First-principles data

Calculations on CrTi2V2O8 (P1) with r2SCAN+U yield a lowest optical vibration at Γ of 91 cm⁻¹.
With r2SCAN+rVV10, we obtain for Pt3S2 (R-3m) a lowest optical vibration at Γ of -48 cm⁻¹ and a highest vibration at Γ, without the longitudinal shift of 409 cm⁻¹.
Calculations on F2NbO2Tl (Pc) with r2SCAN+rVV10 yield a lowest optical vibration at Γ of 23 cm⁻¹ and a highest vibration at Γ, with the longitudinal shift of 929 cm⁻¹.
With DFT (r2SCAN), we obtain for O2Si (Cc) a lowest optical vibration at Γ of 47 cm⁻¹, a highest vibration at Γ, with the longitudinal shift of 1246 cm⁻¹ and a mean frequency of the polar vibrations of 564 cm⁻¹.
Calculations on Na3SbSeS3 (R3c) with r2SCAN+rVV10 yield a lowest optical vibration at Γ of 62 cm⁻¹, a highest vibration at Γ, with the longitudinal shift of 401 cm⁻¹ and a mean frequency of the polar vibrations of 109 cm⁻¹.
Calculations on CoO8SnTa2 (Cmmm) with r2SCAN+U yield a lowest optical vibration at Γ of 39 cm⁻¹.
With DFT (r2SCAN), we obtain for Gd2O3 (C2/m) a lowest optical vibration at Γ of 41 cm⁻¹.
Calculations on CuGdLaO6Ti (P-1) with r2SCAN+U yield a lowest optical vibration at Γ of 69 cm⁻¹.
Calculations on SZr6 (F222) with DFT (r2SCAN) yield a lowest optical vibration at Γ of 36 cm⁻¹ and a highest vibration at Γ, without the longitudinal shift of 375 cm⁻¹.
Calculations on O6RuTiY (P21/m) with DFT (r2SCAN) yield a lowest optical vibration at Γ of 65 cm⁻¹.
With r2SCAN+rVV10, we obtain for Sr2B6O11 (P2/c) a lowest optical vibration at Γ of 19 cm⁻¹ and a highest vibration at Γ, with the longitudinal shift of 1608 cm⁻¹.
With r2SCAN+U, we obtain for CuNb2O6 (P21/c) a lowest optical vibration at Γ of 89 cm⁻¹.
Calculations on pseudobrookite Fe2O5Ti with r2SCAN+U yield a lowest optical vibration at Γ of 127 cm⁻¹.
Calculations on CLi2N2 (R-3) with DFT (r2SCAN) yield a lowest optical vibration at Γ of 55 cm⁻¹.
With r2SCAN+D4, we obtain for AsBiO3 (P21/c) a lowest optical vibration at Γ of 38 cm⁻¹, a highest vibration at Γ, with the longitudinal shift of 754 cm⁻¹ and a least principal static permittivity of 10.59.
Calculations on NiWO4 (P-1) with r2SCAN+U yield a lowest optical vibration at Γ of 73 cm⁻¹.
With r2SCAN+rVV10, we obtain for Hg2MoO4 (P2/c) a lowest optical vibration at Γ of 21 cm⁻¹ and a highest vibration at Γ, with the longitudinal shift of 927 cm⁻¹.
Calculations on Al2La8LuO24Sc5 (P-1) with DFT (r2SCAN) yield a lowest optical vibration at Γ of 74 cm⁻¹, a highest vibration at Γ, with the longitudinal shift of 701 cm⁻¹ and a mean frequency of the polar vibrations of 168 cm⁻¹.
Calculations on LaAg4Cd7 (I41/a) with DFT (PBEsol) yield a lowest optical vibration at Γ of 30 cm⁻¹, a highest vibration at Γ, without the longitudinal shift of 174 cm⁻¹ and a frequency of La in step with its own copies of 72 cm⁻¹.